## Cs3HgBr5 [I4/mcm]
r2SCAN+rVV10 results
frequency of the softest optical mode at the Brillouin-zone center: 18 cm-1
wavenumber of the highest vibrational mode at the Brillouin zone center with TO–LO splitting: 179 cm-1

## KNaSe2S [P2_1]
r2SCAN+rVV10 results
frequency of the softest optical mode at the Brillouin-zone center: 45 cm-1
wavenumber of the highest vibrational mode at the Brillouin zone center with TO–LO splitting: 373 cm-1